DFT results

Formula & Space group & System & Functional & Remark & Result \\
\hline
Ni4CuY & Cmmm & - & MACE-MPA-0 (machine-learned potential) & - & volume 13.9 Å³ per atom \\
HfNb2VO8 & Cmmm & +1.6% uniaxial strain along [001], other dimensions held & optB86b-vdW & doubtful: the average over energy may be far from the value at the Fermi level itself, and can even change the other way & density of states within about 0.4 eV of the Fermi level 0.412 states/eV per atom \\
SnSi2 & P6/mmm & at 3 GPa & PET-OMat-S (machine-learned potential) & - & volume 19.6 Å³ per atom \\
AlIn2P2As & P3m1 & (0001)-plane biaxial strain: -1.5% & DFT-PBE & - & mean electron effective mass 0.07 electron masses \\